DFT results

crystal	space group	functional	result
CaHSi	R-3m	GGA-PBEsol	smallest principal value of the phonon-limited resistivity tensor at 300 K 31.74 μΩ·cm; resistivity anisotropy ρ_max/ρ_min 7.61; phonon-limited electrical resistivity at 77 K from the Ziman formula 5.01 μΩ·cm; temperature coefficient of the phonon-limited resistivity at 300 K 0.43 % per K; Drude transport lifetime τtr at T = 300 K 15.7 fs; unscreened plasma energy ħω_p calculated with the PBEsol functional 2.64 eV
ThPtIn	P-62m	GGA-PBEsol	smallest principal value of the phonon-limited resistivity tensor at 300 K 31.47 μΩ·cm; resistivity anisotropy ρ_max/ρ_min 1.92; phonon-limited electrical resistivity at 77 K from the Ziman formula 10.02 μΩ·cm; temperature coefficient of the phonon-limited resistivity at 300 K 0.34 % per K; Drude transport lifetime τtr at T = 300 K 13.6 fs; unscreened plasma energy ħω_p calculated with the PBEsol functional 2.80 eV
B20 GaPt	-	GGA-PBEsol	smallest principal value of the phonon-limited resistivity tensor at 300 K 27.60 μΩ·cm; resistivity anisotropy ρ_max/ρ_min 1.00; phonon-limited electrical resistivity at 77 K from the Ziman formula 5.35 μΩ·cm; temperature coefficient of the phonon-limited resistivity at 300 K 0.35 % per K; Drude transport lifetime τtr at T = 300 K 17.4 fs; unscreened plasma energy ħω_p calculated with the PBEsol functional 3.19 eV
Ge2Ir2La	I4/mmm	r²SCAN	smallest principal value of the phonon-limited resistivity tensor at 300 K 9.54 μΩ·cm; resistivity anisotropy ρ_max/ρ_min 3.47; ρph(77 K) from Ziman's formula with r2SCAN 3.20 μΩ·cm; temperature coefficient of the phonon-limited resistivity at 300 K in r2SCAN 0.36 % per K; r2SCAN Drude scattering time τ at 300 K 15.9 fs; plasma energy ħω_p (r2SCAN) 4.11 eV
CaPtSi3	I4mm	GGA-PBEsol	smallest principal value of the phonon-limited resistivity tensor at 300 K 20.15 μΩ·cm; resistivity anisotropy ρ_max/ρ_min 1.35; phonon-limited electrical resistivity at 77 K from the Ziman formula 2.80 μΩ·cm; temperature coefficient of the phonon-limited resistivity at 300 K 0.39 % per K; Drude transport lifetime τtr at T = 300 K 9.9 fs; unscreened plasma energy ħω_p calculated with the PBEsol functional 4.73 eV
Ni2Zn3	I4/mmm	GGA-PBEsol	smallest principal value of the phonon-limited resistivity tensor at 300 K 4.16 μΩ·cm; resistivity anisotropy ρ_max/ρ_min 1.61; 300 K nanowire resistivity for a square cross section 8 nm on a side 14.7 μΩ·cm
NPbY3	Pm-3m	GGA-PBEsol	smallest principal value of the phonon-limited resistivity tensor at 300 K 36.58 μΩ·cm; resistivity anisotropy ρ_max/ρ_min 1.00; phonon-limited electrical resistivity at 77 K from the Ziman formula 6.24 μΩ·cm; temperature coefficient of the phonon-limited resistivity at 300 K 0.37 % per K; Drude transport lifetime τtr at T = 300 K 8.2 fs; unscreened plasma energy ħω_p calculated with the PBEsol functional 4.03 eV
Mg2PdPt4Zn3	Pmmm	r²SCAN	smallest principal value of the phonon-limited resistivity tensor at 300 K 2.93 μΩ·cm; resistivity anisotropy ρ_max/ρ_min 2.28; ρph(77 K) from Ziman's formula with r2SCAN 0.76 μΩ·cm; temperature coefficient of the phonon-limited resistivity at 300 K in r2SCAN 0.353 % per K; r2SCAN Drude scattering time τ at 300 K 29.0 fs; plasma energy ħω_p (r2SCAN) 6.47 eV